Computed values

r2SCAN gives an O atom (bonded to 3 In and 1 Ga; 2.93 Å from the defect) at interstitial H (charge +1; as a hydroxyl; nearest metals Ga at 2.3 Å, Ga at 2.3 Å, Zn at 2.5 Å, In at 2.9 Å and In at 3.0 Å) in low-density amorphous InGaZnO4 (5.53 g/cm³) (remark: such values missed their lab check; a learned potential made the glass; includes a lasting rearrangement of the glass) a ¹⁷O C_Q of 2.93 MHz and a ηQ of 0.88.